{"compound": "rock-salt plutonium monoantimonide", "system": "+1.5% equibiaxial strain in (001)", "experiment": "unstrained PuSb (NaCl type, Fm-3m): ordered moment = 0.75 μB (for Pu, ferromagnetic phase)", "method": "PBEsol+SOC", "electronic density of states near the Fermi level (within about 0.2 eV) [states/eV per atom]": 3.518, "largest local spin magnetic moment μ_spin [Bohr magnetons]": 4.644, "largest single-atom μ_orb (magnitude) [Bohr magnetons]": 3.020}
{"compound": "LaIr2Zn2", "space_group": "I4/mmm", "method": "PBEsol+SOC", "electronic density of states near the Fermi level (within about 0.2 eV) [states/eV per atom]": 0.556}
{"compound": "Pt₃W", "space_group": "P4/mmm", "system": "at the lattice parameters of WNi₃", "method": "TPSS", "electronic density of states near the Fermi level (within about 0.2 eV) [states/eV per atom]": 0.544, "avg. Fermi velocity vF [10⁵ m/s]": 6.535}
{"compound": "Cl₆In₂RbTi", "space_group": "R3", "system": "-0.75% equibiaxial strain in (0001)", "method": "MS-B86bl", "electronic density of states near the Fermi level (within about 0.2 eV) [states/eV per atom]": 0.493, "spin polarisation in the vicinity of the Fermi level [%]": 100, "largest local spin magnetic moment μ_spin [Bohr magnetons]": 0.932}
{"compound": "CaMg2Pt", "space_group": "Cmcm", "method": "vdW-DF2", "electronic density of states near the Fermi level (within about 0.2 eV) [states/eV per atom]": 0.576}
{"compound": "BInN₂", "space_group": "P6̄m2", "system": "at the lattice parameters of GaBN₂", "method": "LAK", "electronic density of states near the Fermi level (within about 0.2 eV) [states/eV per atom]": 0.207, "avg. Fermi velocity vF [10⁵ m/s]": 3.901}
{"compound": "CaPdSb", "space_group": "P6₃/mmc", "system": "at the lattice parameters of SrPdSb", "method": "PBEsol+SOC", "electronic density of states near the Fermi level (within about 0.2 eV) [states/eV per atom]": 0.819}
{"compound": "B₃Ru₂", "space_group": "P6₃/mmc", "system": "sheared by +3.38% between the [112̄0] and [0001] axes", "method": "DFT (PBEsol)", "electronic density of states near the Fermi level (within about 0.2 eV) [states/eV per atom]": 0.201, "E(ε) − E(0) [meV atom⁻¹]": 6.932, "shear stress [GPa]": 7.091}
{"compound": "NpFe2Ge2", "space_group": "I4/mmm", "method": "DFT (PBEsol)", "remark": "doubtful", "electronic density of states near the Fermi level (within about 0.2 eV) [states/eV per atom]": 2.425, "spin polarisation in the vicinity of the Fermi level [%]": 75.17, "largest local spin magnetic moment μ_spin [Bohr magnetons]": 3.354}
{"compound": "FeMnNi₃", "space_group": "Imm2", "method": "DFT (PBEsol)", "electronic density of states near the Fermi level (within about 0.2 eV) [states/eV per atom]": 1.315, "spin polarisation in the vicinity of the Fermi level [%]": 7.14, "largest local spin magnetic moment μ_spin [Bohr magnetons]": 2.606}
{"compound": "AgCu₅P", "space_group": "P4/mmm", "system": "sheared by +4.5% between the [110] and [001] axes", "method": "r2SCAN meta-GGA", "electronic density of states near the Fermi level (within about 0.2 eV) [states/eV per atom]": 0.316, "E(ε) − E(0) [meV atom⁻¹]": 2.727, "shear stress [GPa]": 1.582}
{"compound": "Au₃Cu₄Rh", "space_group": "I4/mmm", "method": "PBEsol+SOC", "electronic density of states near the Fermi level (within about 0.2 eV) [states/eV per atom]": 0.367}
{"compound": "CoMgO₆Zn₂", "space_group": "R3", "system": "under 5 GPa pressure", "method": "WC", "remark": "doubtful: the average over energy may be far from the value at the Fermi level itself, and can even change the other way", "electronic density of states near the Fermi level (within about 0.2 eV) [states/eV per atom]": 0.459, "spin polarisation in the vicinity of the Fermi level [%]": -60.38}
{"compound": "Ge₂S₂SeTe", "space_group": "Pm", "system": "+1.5% equibiaxial strain in (100)", "method": "vdW-DF3-opt2", "electronic density of states near the Fermi level (within about 0.2 eV) [states/eV per atom]": 0.281}
{"compound": "AuIr₅", "space_group": "Cmmm", "method": "DFT (PBEsol)", "electronic density of states near the Fermi level (within about 0.2 eV) [states/eV per atom]": 1.258}
{"compound": "CrO₆Pb₂W", "space_group": "Fm3̄m", "system": "-0.8% axial strain in the [110] direction", "method": "DFT (PBEsol)", "electronic density of states near the Fermi level (within about 0.2 eV) [states/eV per atom]": 0.199, "spin polarisation in the vicinity of the Fermi level [%]": -93.56, "largest local spin magnetic moment μ_spin [Bohr magnetons]": 2.296, "E(ε) − E(0) [meV atom⁻¹]": 0.475, "uniaxial stress (tension positive) [GPa]": -1.459}
{"compound": "CrLuRh₆", "space_group": "P4/mmm", "method": "SCAN", "electronic density of states near the Fermi level (within about 0.2 eV) [states/eV per atom]": 0.737}
{"compound": "HfSnS2Te2", "space_group": "P-3m1", "system": "-1% biaxial strain in the (0001) plane", "method": "DFT-LDA", "electronic density of states near the Fermi level (within about 0.2 eV) [states/eV per atom]": 0.216}
{"compound": "C49 zirconium disilicide", "system": "+0.75% axial strain in the [100] direction", "method": "r2SCAN meta-GGA", "remark": "doubtful: the k-mesh, or the interpolation on it, may be too coarse", "electronic density of states near the Fermi level (within about 0.2 eV) [states/eV per atom]": 0.240}
{"compound": "CdGeSe", "space_group": "P3m1", "method": "rev-vdW-DF2", "electronic density of states near the Fermi level (within about 0.2 eV) [states/eV per atom]": 0.309, "avg. Fermi velocity vF [10⁵ m/s]": 6.494}
{"compound": "V₂W₅", "space_group": "I4/mmm", "system": "at the lattice parameters of Nb₅V₂", "method": "r2SCAN meta-GGA", "electronic density of states near the Fermi level (within about 0.2 eV) [states/eV per atom]": 0.591}
{"compound": "B₃GaN₃P", "space_group": "Amm2", "method": "r2SCAN meta-GGA", "electronic density of states near the Fermi level (within about 0.2 eV) [states/eV per atom]": 0.315}
{"compound": "CoGeMnRh", "space_group": "F4̄3m", "system": "-1% axial strain in the [111] direction", "method": "DFT (PBEsol)", "electronic density of states near the Fermi level (within about 0.2 eV) [states/eV per atom]": 0.278, "avg. Fermi velocity vF [10⁵ m/s]": 5.858, "spin polarisation in the vicinity of the Fermi level [%]": 85.54, "largest local spin magnetic moment μ_spin [Bohr magnetons]": 3.319, "spin-orbit-induced magnetic anisotropy energy (positive for an easy axis) [meV atom⁻¹]": -0.009, "Ku [MJ/m³]": -0.119}
{"compound": "A15 IrNb₃", "system": "+2.4% equibiaxial strain in (111)", "method": "r2SCAN meta-GGA", "electronic density of states near the Fermi level (within about 0.2 eV) [states/eV per atom]": 0.610, "E(ε) − E(0) [meV atom⁻¹]": 19.38, "average in-plane stress (tensile positive) [GPa]": 7.655}
{"compound": "Ni₅S", "space_group": "P1̄", "system": "at the lattice parameters of Pd₅S", "method": "optB86b-vdW", "remark": "doubtful: the cells may differ in a second way, such as a distortion that only some of them made, so their differences needn't come from the stated change", "electronic density of states near the Fermi level (within about 0.2 eV) [states/eV per atom]": 1.709, "spin polarisation in the vicinity of the Fermi level [%]": -37.13, "largest local spin magnetic moment μ_spin [Bohr magnetons]": 0.389}
{"compound": "HfTe", "space_group": "P4/nmm", "system": "+2.4% equibiaxial strain in (001)", "method": "rVV10", "electronic density of states near the Fermi level (within about 0.2 eV) [states/eV per atom]": 0.679, "avg. Fermi velocity vF [10⁵ m/s]": 2.976, "E(ε) − E(0) [meV atom⁻¹]": 17.28, "average in-plane stress (tensile positive) [GPa]": 4.356}
{"compound": "Sr3Mg4Y", "space_group": "P4/mmm", "method": "WC", "electronic density of states near the Fermi level (within about 0.2 eV) [states/eV per atom]": 0.929, "GH [GPa]": 16.12, "modulus of elasticity (Hill average) [GPa]": 40.08, "elastic tensor component C11 [GPa]": 36.52, "elastic tensor component C12 [GPa]": 21.09, "elastic tensor component C13 [GPa]": 20.07}
{"compound": "Au₂BiSn", "space_group": "R3̄m", "method": "r2SCAN meta-GGA", "electronic density of states near the Fermi level (within about 0.2 eV) [states/eV per atom]": 0.413, "avg. Fermi velocity vF [10⁵ m/s]": 10.79, "relative energy E_rel (reference: Cm structure) [meV atom⁻¹]": 31.59}
{"compound": "Co2Ag3Ru3", "space_group": "Amm2", "method": "DFT-LDA", "electronic density of states near the Fermi level (within about 0.2 eV) [states/eV per atom]": 1.317, "spin polarisation in the vicinity of the Fermi level [%]": 3.35, "largest local spin magnetic moment μ_spin [Bohr magnetons]": 0.450}
{"compound": "OScSn", "space_group": "P4/nmm", "method": "r2SCAN meta-GGA", "electronic density of states near the Fermi level (within about 0.2 eV) [states/eV per atom]": 0.222}
{"compound": "AgAl₂CuNi₂", "space_group": "Amm2", "method": "DFT (PBEsol)", "electronic density of states near the Fermi level (within about 0.2 eV) [states/eV per atom]": 0.453}
{"compound": "AuGa₄Pt₃Sr₂", "space_group": "P4̄m2", "system": "+2% equibiaxial strain in (001)", "method": "LAK", "electronic density of states near the Fermi level (within about 0.2 eV) [states/eV per atom]": 0.444}